Simulation summary

polar orthorhombic (Pca21) HfO2 with Sc on 6.25% of the cation sites and compensating vacancies on 1.56% of the O sites, clamped to the polar phase's (111) plane at -2% biaxial strain, in its own lowest orientation, one quasi-random Hf30Sc2O63 cell | DFT-LDA (remark: not checked against measurements) | calculated electronic band gap (counting any defect levels): 3.4 eV
ferroelectric Pca21-phase ZrO2 with uncompensated V_O (3.12% of O sites), film normal (111), +2% biaxial strain, Zr32O62 supercell, collective polarization reversal by polar-spacer layer role swap | HSE06 on r2SCAN+rVV10 geometries | calculated electronic band gap (at the transition state): 1.9 eV
polar o-ZrO2 with 6.25% of the cations replaced by La and 1.56% of the O sites left vacant as compensation, (001) film, equibiaxial strain -1%, one SQS realization (Zr30La2O63), lowest unconstrained path found for polarization switching in 32 f.u. | HSE06 on r2SCAN+rVV10 geometries | calculated electronic band gap (at the transition state): 5.0 eV
KTaO3 (perovskite, 8 f.u. cell, 6 Na in place of K), one special quasirandom structure, stress-free, space group P42mc | DD-PBE0 on r2SCAN+rVV10 geometries (remark: not checked against measurements) | calculated electronic band gap: 4.1 eV
polar orthorhombic (Pca21) ZrO2 with Al on 3.12% of the cation sites and H on 1.56% of the anion sites, stress-free, one quasi-random Zr31AlO63H cell | GGA-PBEsol (remark: not checked against measurements) | calculated electronic band gap (counting any defect levels): 3.7 eV
Lu-doped tetragonal (P42/nmc) HfO2 with Lu on 6.25% of cation sites and compensating vacancies on 1.56% of O sites, epitaxially strained to the (111) plane of the polar phase at +2% biaxial strain, in its own lowest-energy orientation, single Hf30Lu2O63 SQS | r²SCAN (remark: not checked against measurements; the tetragonal cell is distorted, and is tetragonal only on average) | calculated electronic band gap (counting any defect levels): 4.8 eV
ZnO:Ca (25 cat%), layered hexagonal structure with the layers fixed flat, film constrained in plane to the (0001) net of the wurtzite phase, equibiaxial strain +3%, alloy modeled by one Zn36Ca12O48 SQS | HSE06 on r2SCAN+rVV10 geometries (remark: this method missed its lab check) | calculated electronic band gap (counting any defect levels): 3.3 eV
polar o-ZrO2 with 12.5% of the cations replaced by Sc and 3.12% of the O sites left vacant as compensation, (111) film, equibiaxial strain 0%, one SQS realization (Zr28Sc4O62), lowest unconstrained path found for polarization switching in 32 f.u. | HSE06 on r2SCAN+rVV10 geometries (remark: the polar phase is strongly distorted) | calculated electronic band gap (at the transition state): 5.3 eV
wurtzite GaN with 4.17% Be and 4.17% Hf on the cation sublattice, unstressed, disorder represented by a single Ga44Be2Hf2N48 quasirandom cell | HSE (remark: this method missed its lab check) | calculated electronic band gap (counting any defect levels): 3.3 eV
polar orthorhombic (Pca21) Hf0.5Zr0.5O2 with Ba on 3.12% of the cation sites and compensating vacancies on 1.56% of the O sites, (111) film at -1% biaxial strain, one quasi-random Zr16Hf15BaO63 cell, lowest unconstrained path found for polarization reversal in 32 formula units | HSE06 on r2SCAN+rVV10 geometries | calculated electronic band gap (at the transition state): 5.4 eV
tetragonal (P42/nmc) Hf0.5Zr0.5O2 with Y on 6.25% of the cation sites and Ta on 6.25% of the cation sites, clamped to the polar phase's (001) plane at 0% biaxial strain, in its own lowest orientation, one quasi-random Hf14Zr14Y2Ta2O64 cell | DFT-LDA (remark: not checked against measurements) | calculated electronic band gap (counting any defect levels): 3.8 eV
polar orthorhombic (Pca21) Hf0.5Zr0.5O2 with Ba on 6.25% of the cation sites and compensating vacancies on 3.12% of the O sites, (111) film at 0% biaxial strain, one quasi-random Hf15Zr15Ba2O62 cell | r2SCAN+rVV10 (remark: not checked against measurements) | calculated electronic band gap (counting any defect levels): 4.2 eV